DFT results

Within PBEsol, TiNb2CN2 (Cm) is found to have a polycrystalline P-wave velocity of 8.525 km/s, an isotropic aggregate V<sub>S</sub> of 4.855 km/s and a Θ<sub>D</sub> (elastic) of 733.2 K.

Within PET-OMAD-S (machine-learned potential), Zn<sub>6</sub>SnO<sub>8</sub> (#225) is found to have a polycrystalline P-wave velocity of 5.778 km/s, an isotropic aggregate V<sub>S</sub> of 2.878 km/s and a Θ<sub>D</sub> (elastic) of 437.1 K.

Within PBEsol, Sr2Al4Te5Se3 (P1) is found to have a polycrystalline P-wave velocity of 3.341 km/s, an isotropic aggregate V<sub>S</sub> of 1.918 km/s and a Θ<sub>D</sub> (elastic) of 204.7 K.

Ca<sub>2</sub>Pd<sub>2</sub>Zn (#71) was studied in PBEsol, where its polycrystalline P-wave velocity equals 4.375 km/s, its isotropic aggregate V<sub>S</sub> equals 2.268 km/s and its Θ<sub>D</sub> (elastic) equals 275.3 K.

GaAl<sub>4</sub>As<sub>5</sub> (#119) was studied in PBEsol, where its polycrystalline P-wave velocity equals 5.582 km/s, its isotropic aggregate V<sub>S</sub> equals 3.163 km/s and its Θ<sub>D</sub> (elastic) equals 369.2 K.

Within SevenNet-0 (machine-learned potential), HfRuRhIn (F-43m) is found to have a polycrystalline P-wave velocity of 4.431 km/s, an isotropic aggregate V<sub>S</sub> of 1.748 km/s and a Θ<sub>D</sub> (elastic) of 229.9 K.

Cu<sub>2</sub>PdSn (#123) was studied in PBEsol, where its polycrystalline P-wave velocity equals 4.548 km/s, its isotropic aggregate V<sub>S</sub> equals 2.117 km/s and its Θ<sub>D</sub> (elastic) equals 291.2 K.

Within PBEsol, Rb<sub>4</sub>K<sub>2</sub>OTe<sub>2</sub> (#139) is found to have a polycrystalline P-wave velocity of 2.632 km/s, an isotropic aggregate V<sub>S</sub> of 1.560 km/s and a Θ<sub>D</sub> (elastic) of 156.8 K.